Simulation summary

crystal & space group & case & functional & remark & result & measured \\
\hline
Ba$_2$ZrTiO$_6$ & Amm2 & - & r2SCAN+rVV10 & without LO-TO splitting & top optical phonon 718 cm-1 & - \\
WSSe & - & two-dimensional (2D) nanosheet & HSE03 & doubtful & electron affinity 3.34 eV & - \\
Si & C2/m & +3.6% [100] uniaxial strain, lateral dimensions fixed & Tersoff (force field) & - & lowest optical phonon at the zone centre (negative if imaginary) 103.2 cm⁻¹ & - \\
Al4P2AsSb & Cm & -3% uniaxial strain along [010] & PET-OMAD-S (machine-learned potential) & - & volume 22.7 Å³/atom & - \\
Cd3Bi2S2Cl8 & C2/m & - & PET-OMAD-S+D3(BJ) (machine-learned potential) & - & lowest optical phonon at the zone centre (negative if imaginary) 20.33 cm⁻¹ & - \\
Bi3SbSTe5 & P1 & +1.5% shear strain between [010] and [100] & PBE+D3(BJ) & doubtful: it relaxed to a cell whose proportions differ from the given one's by over 8% & energy relative to the unstrained cell 0.633 meV/atom; shear stress 0.419 GPa & - \\
zinc-blende CdS & - & - & DFT-LDA & - & bulk modulus 70 GPa & CdS (greenockite, P63mc): bulk modulus = 62.7 GPa (single crystal, 298 K, adiabatic) \\
ZrGe$_2$N$_4$ & R3m & - & WC & - & volume 11.6 Å³/atom & - \\
MoSe$_2$ & - & two-dimensional (2D) nanosheet, biaxial in-plane strain ε = -1% & GFN1-xTB (tight binding) & - & lowest optical phonon at the zone centre (negative if imaginary) 142.2 cm⁻¹ & - \\
LiPrTl2 & R-3m & - & GGA-PBE & - & largest spin moment on one atom 2.176 μB & - \\
Ge$_2$BiSb$_3$Te$_8$ & - & two-dimensional (2D) nanosheet, biaxial in-plane strain ε = +0.75% & r²SCAN & - & mean distance to the nearest neighbour 2.961 Å; height between the outermost atoms 11.17 Å; shortest distance from Bi to its first shell of neighbours 3.090 Å; longest distance from Bi to its first shell of neighbours 3.205 Å & - \\
CuInF$_4$ & C2/m & (001) in-plane biaxial strain of -0.8% & PBE0 & doubtful: the step to a band edge, which was taken from another method's bands, may not hold here & theoretical smallest direct gap 1.683 eV & - \\